Calculated properties

AuZrPO₅ (C2/c) by MACE-MPA-0 (machine-learned potential) (remark: without LO-TO splitting) → highest zone-center phonon frequency 1023 cm⁻¹
titanium niobium antimonide TiNbSb (I4/mmm) by PET-OMat-S (machine-learned potential) (remark: without LO-TO splitting) → highest zone-center phonon frequency 243 cm⁻¹
Be2CuGaTe4 (I-42m) by SevenNet-l3i5 (machine-learned potential) (remark: without LO-TO splitting) → highest zone-center phonon frequency 422 cm⁻¹
KNa2P (R3m) by PET-MAD-S 1.6 (machine-learned potential) (remark: without LO-TO splitting) → highest zone-center phonon frequency 241 cm⁻¹